{"compound": "cubic SrTiO3", "space_group": "Pm-3m, #221", "system": "Co_Ti defect", "method": "HSE06", "cobalt displacement from the lattice site in the +3 charge state [Å]": 0.24}